{"formula": "additional Cl atom in a-Ta₄N₅", "case": "mean of per-cell values, equilibrium occupation probability of 0.5 for the minimum-energy site, ideal gaseous Cl₂", "xc": "PBEsol on rescaled r2SCAN geometries", "remark": "not checked against measurements; a most stable site has a host atom moved to another place, and a lower one may have been missed; a cell of the glass isn't fully settled; a learned potential made the glass", "log10 gas pressure (bar, 25 °C)": -34.0, "log10 gas pressure (bar, 100 °C)": -25.3, "log10 gas pressure (bar, 400 °C)": -10.0}
{"formula": "additional Cl atom in a-W₄N", "case": "mean of per-cell values, equilibrium occupation probability of 0.5 for the minimum-energy site, ideal gaseous Cl₂", "xc": "r2SCAN", "remark": "not checked against measurements; a most stable site has a host atom moved to another place, and a lower one may have been missed; a learned potential made the glass", "log10 gas pressure (bar, 25 °C)": 36.2, "log10 gas pressure (bar, 100 °C)": 30.9, "log10 gas pressure (bar, 400 °C)": 21.4}